Q: What does PBEsol give for a sheet of Sb2Se3 (+1% biaxial strain in its plane)?
A: The hole effective mass (harmonic mean over directions) is 0.548 m₀.